| Crystal | Case | Theory | Remark | Result |
|---|---|---|---|---|
| clean (10-10) surface of GaN | reaction N2H4 → NHNH2* + H* (dissociative adsorption), lateral cell area of 0.99 nm² | r2SCAN+rVV10 | - | Bader charge of the reacting Ga atom at the transition state 1.65 e; Bader charge of the reacting H atom at the transition state 0.50 e |
| wurtzite AlN | N<sub>i</sub>-B<sub>Al</sub> complex, charge +1, spin 1, about Cs symmetry, nucleus: B with 4 N at 1.61 to 1.63 Å, part of the defect, 1.62 Å from the atom with the most spin | PBEsol on HSE06 geometries | the ground state is unsure | isotropic ¹¹B hyperfine coupling constant 13.2 MHz; dipolar hyperfine coupling T of ¹¹B (A∥ = a<sub>iso</sub> + 2T) 4.73 MHz; boron-11 quadrupole coupling constant (QCC) 1.03 MHz; site spin magnetisation (Voronoi-cell integration) 0.056 electrons |
| clean GaSb(110) | reaction NH3(g) → NH2* + H* (dissociative adsorption; NH2 goes to the Ga atom and H to the Sb atom) at two bonded surface atoms (bare Ga and bare Sb), 1.58 nm² cell | r2SCAN+rVV10 | - | zero-point energy correction to the activation energy from the adsorbed state -0.25 eV; zero-point vibrational contribution to the energy of the activated complex, relative to the separated reactants -0.13 eV; ΔZPE_ads before reaction 0.12 eV; ZPE correction to the reaction energy, separated reactants → product -0.08 eV |
| wurtzite BeO | F<sub>O</sub>-B<sub>Be</sub> complex, charge 0, atom: O with 1 B at 1.45 Å and 2 Be at 1.59 to 1.60 Å, 1.5 Å from the defect | r2SCAN ΔSCF | such values missed their lab check | ΔBE(O 1s) vs. defect-free bulk -0.58 eV; initial-state contribution to the O 1s core-level shift relative to the perfect crystal -0.32 eV; final-state relaxation contribution to the O 1s BE shift from the perfect-lattice value -0.26 eV |
| α-cristobalite SiO2(101) with 4.9 single silanols per nm² | band of the bend of OH bonded to Hf and Si (one mode per cell) at the reacting site before the step O-HfCl3* + Me2NNH2 → O-HfCl2(NHNMe2)* + HCl (earlier: HfCl4 binds at O-H and loses Cl as HCl), 1.6 nm² cell | r2SCAN+rVV10 | not checked against measurements | IR band intensity per simulation cell (electric field along the surface normal) 140 km/mol |
| polar Pca2₁ ZrO<sub>2</sub> with cation-site Al and anion-site H fractions of 3.12% and 1.56% respectively | unstressed, one Zr<sub>31</sub>AlO<sub>63</sub>H special quasi-random structure, single-domain, long axis labelled 1, positive 3 along the polarization relative to the fluorite parent phase | r2SCAN meta-GGA | not checked against measurements | piezoelectric coefficient e<sub>33</sub> -1.65 C/m2; piezoelectric coefficient e<sub>31</sub> -2.00 C/m2; piezoelectric coefficient e<sub>32</sub> -1.90 C/m2; piezoelectric coefficient e<sub>15</sub> -0.33 C/m2; piezoelectric coefficient e<sub>24</sub> 0.75 C/m2 |
| interstitial S in the subsurface of Co/Si-terminated CoSi<sub>2</sub>(110) | 1.2 sulfur atoms per nm², in the most stable of the sites lying 2.15 to 4.3 Å under the surface | RPBE on rescaled rev-vdW-DF2 geometries | the same calculation in rev-vdW-DF2 missed its lab check on pure metals; a host atom moved far off its site | ΔE<sub>abs</sub> of S vs. gas-phase H<sub>2</sub>S − H<sub>2</sub> (negative = exothermic) 3.75 eV; relative energy (on-surface sulfur taken as zero) 4.60 eV |
| a-InGaO (In:Ga = 3:1) | O atom (bonded to 4 In at 2.14 to 2.45 Å), quenched, defect-free, sample ID 7 | LAK on r2SCAN geometries | such values missed their lab check; a learned potential made the glass | ¹⁷O NMR quadrupolar coupling parameter C_Q -3.79 MHz |
| cubic Sc<sub>2</sub>O<sub>3</sub> | Mg<sub>Sc</sub>-F<sub>O</sub> complex, minimum-energy configuration at every charge state | DD-r2SCAN | not checked against measurements | P<sub>min</sub> (q = 0), lowest principal value of the elastic dipole tensor P<sub>ij</sub> (P > 0 for expansion) -2.5 eV; second-largest principal component of the elastic dipole tensor for charge state 0 (positive if the defect expands the lattice) -1.4 eV; P<sub>1</sub> in the 0 charge state (elastic dipole principal values ordered P<sub>1</sub> ≥ P<sub>2</sub> ≥ P<sub>3</sub>, positive for dilatation of the crystal) -0.8 eV |
| β-Si3N4(0001) with 6.0 NH2 and 6.0 NH per nm² | band of the N-H stretch of hydrogen-bonded NH2 bonded to Hf and Si (the higher in wavenumber of 2 such; one mode per cell) at the reacting site after the step N-HfCl(NH2)2* + NH3 → N-Hf(NH2)3* + HCl (earlier: HfCl4 binds at N-H and loses Cl as HCl, then NH3 replaces the grafted group's Cl with NH2, releasing HCl (twice)), 1.5 nm² cell | rev-vdW-DF2 | such values missed their lab check in r2SCAN+rVV10; the product may have lower forms | ω<sub>harm</sub> 3240 cm⁻¹ |
| In-Ga-Zn oxide (amorphous, 2:3:1 metal atomic ratio) | O atom (bonded to 1 In and 2 Ga; 3.25 Å from the defect) at an O vacancy holding one H (charge -1; as H on metal; the missing O was bonded to 2 In and 2 Ga; nearest metals Ga at 1.8 Å, In at 2.4 Å, Ga at 2.5 Å, In at 3.1 Å and In at 3.3 Å) | r2SCAN meta-GGA | such values missed their lab check; a learned potential made the glass; it may ionize in a larger cell; metals trap two of the electrons, and in HSE06 such forms are almost never as stable as charge +1 | ¹⁷O NMR quadrupolar coupling parameter C_Q 5.74 MHz; asymmetry parameter of the nuclear quadrupole interaction 0.38 |
| exchange reaction WH(O)F<sub>3</sub>(g) + SiH<sub>4</sub>(g) → WH<sub>2</sub>(O)F<sub>2</sub>(g) + SiH<sub>3</sub>F(g) | - | PBE0-D3(BJ)//ωB97X-D3(BJ) (ωB97X-V for some structures) | not checked against measurements; part of the path wasn't followed, so the barrier may be higher | activation enthalpy at 298 K relative to the separated reactants on the singlet surface 67.3 kJ mol⁻¹ |
| monoclinic (P21/c) ZrO2 with Tb on 18.8% of the cation sites and compensating vacancies on 4.69% of the O sites | stress-free, one quasi-random Zr26Tb6O61 cell | r2SCAN meta-GGA | - | tr(ε^S)/3 (static, relative) 19.4; ε<sub>min</sub>^S (static, smallest principal value) 17.1; intermediate principal static dielectric constant at constant strain 20.1; highest principal component of the static clamped-strain permittivity 21.2 |
| non-crystalline MgAl<sub>2</sub>O<sub>4</sub> | one Ar atom, at one cell's bottleneck, in a ring of 4 Al, 1 Mg and 5 O atoms, centred 1.12 Å from the nearest atom of the undisturbed glass, closest contact Ar to Al 2.24 Å | r2SCAN+rVV10 | a learned potential made the glass; bonds of the glass change; a lower path may be missing | distance covered in the barrier-crossing hop 3.1 Å; largest shift in position of a glass atom from before to after the hop 0.5 Å; activation energy for that single hop out of the shallower well (coarser computational settings) 0.64 eV; energy barrier for that single jump from its lower-energy side at coarser settings 1.16 eV |
| hydroxylated monoclinic HfO<sub>2</sub>(-111) surface with terminal and bridging OH densities of 2.3 and 2.3 nm⁻², respectively | reaction O-Zr(C5H5)(NMe2)2* + H2O → O-Zr(C5H5)(NMe2)(OH)* + HNMe2 (co-reactant's ligand exchange; following O-H* + ZrCp(NMe2)3 → O-Zr(C5H5)(NMe2)2* + HNMe2; the grafted Zr is bonded to two O of the surface), lateral cell area of 1.31 nm² | HSE06-D3(BJ)//r2SCAN+rVV10 | not checked against measurements; includes a rearrangement after desorption | E<sub>des</sub> (product) -1.05 eV |
| Sc adatom on a freestanding 2H-MoTe<sub>2</sub> monolayer | - | HSE06 hybrid DFT | the same atoms are lower as another defect; such sites, shapes and spins missed their lab check | z(Sc) − z(outer atomic plane), charge state q = +1 1.87 Å; net atomic charge of Sc from Bader analysis, charge state +1 1.17 e; distance from Sc to the nearest Te atom, charge state q = 0 2.77 Å; z(Sc) − z(outer atomic plane), charge state q = 0 1.69 Å; net atomic charge of Sc from Bader analysis, charge state 0 1.33 e; distance from Sc to the nearest Te atom, charge state q = -1 2.84 Å |